Computed values

- (010)-oriented TiGa2F8 surface (#12), 6.9 Å film: DFT-HSE06 calculated smallest valence-to-conduction band gap at the same k-point 4.638 eV
- RbYIn2Cl6 (#146), neutral point defect V_Cl (site 1 of 2), 30-atom cell: DFT-PBEsol displacement d_max of the most displaced host atom 1.580 angstrom
- palladium(II) selenide (PdSe), film with its surfaces parallel to the (11-20) planes, about 11 Å thick: rev-vdW-DF2 WF 5.37 eV
- Ti3TaNb2GeSi2 (#38): DFT-PBEsol enthalpy of formation -0.67 eV atom⁻¹